First-principles data

* CsFe2S3 (Cmcm): r2SCAN magnetic moment per atom 0.00 Bohr magnetons per atom
* TlVMoCl6 (P3m1): r2SCAN+U magnetic moment per atom 0.00 Bohr magnetons per atom
* Ba2P2S6 (P2_1/c): r2SCAN+rVV10 magnetic moment per atom 0.00 Bohr magnetons per atom
* CoVO(PO4) (C2/c): r2SCAN+U magnetic moment per atom 0.62 Bohr magnetons per atom